Calculated properties

* ferroelectric orthorhombic Hf0.5Zr0.5O2 (space group Pca21) with 1.56% of the anion sites occupied by Se, stress-free, one Hf16Zr16O63Se SQS, monodomain, 1 = long axis, 3 = polarization direction with fluorite as the nonpolar reference: hybrid DFT (HSE06) (remark: not checked against measurements) stiffness tensor element c11 359 GPa, stiffness tensor element c22 397 GPa, stiffness tensor element c33 387 GPa, stiffness tensor element c23 128 GPa, stiffness tensor element c13 102 GPa, stiffness tensor element c12 137 GPa
* polar orthorhombic (Pca21) Hf0.5Zr0.5O2 with Sr on 3.12% of the cation sites and W on 3.12% of the cation sites, stress-free, one quasi-random Hf15Zr15SrWO64 cell, single domain, axis 1 the long one and 3 along the polarization as counted from fluorite: DFT (PBEsol) (remark: not checked against measurements) stiffness tensor element c11 335 GPa, stiffness tensor element c22 369 GPa, stiffness tensor element c33 354 GPa, stiffness tensor element c23 124 GPa, stiffness tensor element c13 103 GPa, stiffness tensor element c12 134 GPa
* Hf0.25Zr0.75O2 (Pca2₁) doped with Si at 3.12% of the cation sublattice, stress-free, one Zr24Hf7SiO64 SQS, monodomain, 1 = long axis, 3 = polarization direction with fluorite as the nonpolar reference: DFT (r2SCAN) (remark: not checked against measurements) stiffness tensor element c11 313 GPa, stiffness tensor element c22 375 GPa, stiffness tensor element c33 380 GPa, stiffness tensor element c23 125 GPa, stiffness tensor element c13 92 GPa, stiffness tensor element c12 117 GPa
* polar Pca2₁ ZrO2 with cation-site Al and anion-site Cl fractions of 3.12% and 1.56% respectively, stress-free, one Zr31AlO63Cl SQS, monodomain, 1 = long axis, 3 = polarization direction with fluorite as the nonpolar reference: DFT (r2SCAN) (remark: not checked against measurements) stiffness tensor element c11 311 GPa, stiffness tensor element c22 376 GPa, stiffness tensor element c33 373 GPa, stiffness tensor element c23 123 GPa, stiffness tensor element c13 86 GPa, stiffness tensor element c12 119 GPa
* polar orthorhombic (Pca2_1) HfO2, Y on 12.5% of cation sites, Ge on 6.25% of cation sites, compensating O vacancies on 3.12% of O sites, stress-free, one Hf26Y4Ge2O62 SQS, monodomain, 1 = long axis, 3 = polarization direction with fluorite as the nonpolar reference: hybrid DFT (HSE06) (remark: not checked against measurements) stiffness tensor element c11 307 GPa, stiffness tensor element c22 373 GPa, stiffness tensor element c33 367 GPa, stiffness tensor element c23 116 GPa, stiffness tensor element c13 88 GPa, stiffness tensor element c12 113 GPa
* polar orthorhombic (Pca21) Hf0.75Zr0.25O2 with Ti on 6.25% of the cation sites, stress-free, one quasi-random Hf23Zr7Ti2O64 cell, single domain, axis 1 the long one and 3 along the polarization as counted from fluorite: r2SCAN+rVV10 (remark: not checked against measurements) stiffness tensor element c11 368 GPa, stiffness tensor element c22 402 GPa, stiffness tensor element c33 392 GPa, stiffness tensor element c23 125 GPa, stiffness tensor element c13 100 GPa, stiffness tensor element c12 137 GPa
* wz-GaN alloyed with As at an anion fraction of 4.17%, fully relaxed Ga48N46As2 supercell, single-domain: r2SCAN+rVV10 (remark: not checked against measurements) stiffness tensor element c11 345 GPa, stiffness tensor element c12 130 GPa, stiffness tensor element c13 93 GPa, stiffness tensor element c33 384 GPa, stiffness tensor element c44 92 GPa
* polar Pca2₁ HfO2 with cation-site Y and anion-site H fractions of 6.25% and 3.12% respectively, stress-free, one Hf30Y2O62H2 SQS, monodomain, 1 = long axis, 3 = polarization direction with fluorite as the nonpolar reference: DFT (r2SCAN) (remark: not checked against measurements) stiffness tensor element c11 370 GPa, stiffness tensor element c22 401 GPa, stiffness tensor element c33 396 GPa, stiffness tensor element c23 130 GPa, stiffness tensor element c13 108 GPa, stiffness tensor element c12 142 GPa
* polar Pca2₁ ZrO2 with cation-site Sc and anion-site H fractions of 3.12% and 1.56% respectively, stress-free, one Zr31ScO63H SQS, monodomain, 1 = long axis, 3 = polarization direction with fluorite as the nonpolar reference: DFT (r2SCAN) (remark: not checked against measurements) stiffness tensor element c11 353 GPa, stiffness tensor element c22 382 GPa, stiffness tensor element c33 379 GPa, stiffness tensor element c23 125 GPa, stiffness tensor element c13 102 GPa, stiffness tensor element c12 135 GPa
* cation-codoped polar orthorhombic ZrO2 containing Sr (6.25% of cation sites) and W (6.25% of cation sites), stress-free, one Zr28Sr2W2O64 SQS, monodomain, 1 = long axis, 3 = polarization direction with fluorite as the nonpolar reference: DFT (LDA) (remark: not checked against measurements) stiffness tensor element c11 357 GPa, stiffness tensor element c22 367 GPa, stiffness tensor element c33 344 GPa, stiffness tensor element c23 130 GPa, stiffness tensor element c13 121 GPa, stiffness tensor element c12 150 GPa